Computed values

According to DFT (r2SCAN), FeRh (R-3m) has a heat of formation of -0.08 eV atom⁻¹.
At the r2SCAN+rVV10 level, Ba2Sc2Bi2P (I4/mmm) shows a heat of formation of -1.22 eV atom⁻¹.
According to DFT (r2SCAN), YCu2O4 (C2/c) has a heat of formation of -1.91 eV atom⁻¹.
At the DFT (r2SCAN) level, HfTa2Ga (Cmcm) shows a heat of formation of -0.27 eV atom⁻¹.
According to r2SCAN+rVV10, C3H12CuN2O9S (P-1) has a heat of formation of -0.88 eV atom⁻¹.
At the DFT (r2SCAN) level, Sr2Eu(BO3)2 (C2/m) shows a heat of formation of -3.03 eV atom⁻¹.
According to DFT (r2SCAN), AcSF (P4/nmm) has a heat of formation of -3.51 eV atom⁻¹.
At the DFT (r2SCAN) level, Ba8Au3N (C222) shows a heat of formation of -0.53 eV atom⁻¹.
At the DFT (r2SCAN) level, Zr3Rh (Cmcm) shows a heat of formation of -0.45 eV atom⁻¹.
At the DFT (r2SCAN) level, MgIn2S4 (P4122) shows a heat of formation of -1.04 eV atom⁻¹.
At the DFT (r2SCAN) level, Ni2Co2Te5 (P-1) shows a heat of formation of -0.11 eV atom⁻¹.
At the DFT (r2SCAN) level, In8GaBi2 (C2/m) shows a heat of formation of 0.05 eV atom⁻¹.
According to DFT (r2SCAN), Y3Mg3Ir2Cu (P-62m) has a heat of formation of -0.55 eV atom⁻¹.
According to r2SCAN+rVV10, C11H13ClN2O (P-1) has a heat of formation of -0.17 eV atom⁻¹.
At the DFT (r2SCAN) level, Sr2Ni3CuGe2 (P3m1) shows a heat of formation of -0.39 eV atom⁻¹.
According to DFT (r2SCAN), TiFeCoAl (F-43m) has a heat of formation of -0.47 eV atom⁻¹.